{"compound": "orthorhombic WGeO4", "space_group": "Pnna", "system": "-1% biaxial strain in the (010) plane", "method": "PET-OMAD-S (machine-learned potential)", "cell volume per atom [Å3/atom]": 12.8}
{"compound": "ε-FeSi", "space_group": "P213", "system": "+2% biaxial strain in the (111) plane", "method": "DFT (PBEsol)", "E_strained − E_unstrained [meV atom⁻¹]": 12.79, "direction-averaged in-plane stress σ_ip (positive for tension) [GPa]": 9.334}